With r²SCAN, we obtain for Li3AlTiO5 (space group Pna21) a magnetization M of 0.00 μB per atom.
With r²SCANh, we obtain for Ba$_{2}$AlSbO$_{6}$ (space group P$\bar{3}$m1) a magnetization M of 0.00 μB per atom.
Calculations on SbAs$_{3}$Se$_{6}$ (space group Cm) with r²SCAN+rVV10 yield a magnetization M of 0.00 μB per atom.
With r²SCAN+rVV10, we obtain for SnI$_{4}$ (space group P$\bar{4}$3m) a magnetization M of 0.00 μB per atom.
With HSE, we obtain for MnF4 (space group P-1) a magnetization M of 0.00 μB per atom.
With r²SCAN+rVV10, we obtain for MgSiAsP (space group Pmc2$_{1}$) a magnetization M of 0.00 μB per atom.
Calculations on TcRhSi$_{2}$ (space group P2$_{1}$) with r²SCAN yield a magnetization M of 0.00 μB per atom.
Calculations on K$_{2}$MgCoF$_{6}$ (space group Fm$\bar{3}$m) with r²SCAN+U yield a magnetization M of 0.00 μB per atom.